1. Fe1 Li1 O6 Zr2 (R3): HSE theoretical bandgap 3.9 eV
2. AlB3N4 (P-4m2), +3.6% biaxial strain in the (001) plane: PBEsol on HSE06 bands+SOC one-third of the trace of the electron mobility tensor at 300 K 544.3 cm²/(V s), electron mobility (strain-plane average, 300 K) 629.0 cm²/(V s), μ$_{e}$,⊥(300 K) along the strain-plane normal 374.8 cm²/(V s), hole mobility at 300 K averaged over x, y and z 82.39 cm²/(V s), μ$_{h}$ (strain-plane average, 300 K) 69.48 cm²/(V s), mobility of holes along the normal to the strained plane at T = 300 K 108.2 cm²/(V s)